First-principles data

When the initial uptake of RuO4 after the inhibitor trichloro(propyl)silane (100 Pa; a layer with a one-molecule gap in each cell wherever it stays) on clean TiN(100) vs. a-SiO2 with 4.1 OH/nm² (at 10 Pa precursor) is calculated with transition-state theory on rev-vdW-DF2//r2SCAN+rVV10 (no better than guessing on published processes) (remark: this method missed its lab check on sticking probabilities; first steps on ideal surfaces, not a film's selectivity; one patch of a glass that a learned potential made; the limits are for a further step that takes 1 s or no time; the slab has a lower form; this approach missed its lab check on selectivity; uptake on TiN(100) may be too high), the lower limit of log10 of the uptake rate on TiN(100) over that on SiO2 (150 °C) is 12.2, the lower limit of log10 of the uptake rate on TiN(100) over that on SiO2 (250 °C) is 10.7, the lower limit of log10 of the uptake rate on TiN(100) over that on SiO2 (350 °C) is 9.6, the upper limit of log10 of the uptake rate on TiN(100) over that on SiO2 (150 °C) is 24.7, the upper limit of log10 of the uptake rate on TiN(100) over that on SiO2 (250 °C) is 23.1 and the upper limit of log10 of the uptake rate on TiN(100) over that on SiO2 (350 °C) is 21.9.